Calculated properties

We ran optPBE-vdW on tetragonal Zr2VCu3 in P4/mmm and found that its calculated band gap Eg is 0.0 eV. We ran evGW0@r²SCAN on HfSi5N8 in I-4 (+1% biaxial strain in the (001) plane) and found that its calculated band gap Eg is 5.0 eV. We ran HSE06 on IrMn in P4/mmm (+1.5% biaxial strain in the (001) plane) and found that its calculated band gap Eg is 0.0 eV. When NaBaPbNbO6 in F-43m is calculated with HSE06, the calculated band gap Eg is 3.2 eV.